Calculations on the aluminum gallium carbide Al3Ga5C6 (Pm) with DFT-PBEsol yield a calculated smallest direct gap of 1.016 eV.